First-principles data

At the PBEsol level, NiPt7 (P2/m, No. 10) shows a volume per atom of 14.5 A^3/atom.